- freestanding (001)-oriented monoclinic ZrO2 (P21/c) thin film with a thickness of 6 cation layers, unterminated 2×1 slab cell, 54 Å², 1 Sn replacing Zr, dopants in the middle of the slab: r²SCAN+rVV10 (remark: not checked against measurements) mean effective co-ordination number of tin 5.7, average Sn–ligand distance in the first coordination shell 2.070 Å, mean net atomic charge of Sn from Bader analysis 2.56 e, mean change of the bond vectors well away from the dopants 0.02 Å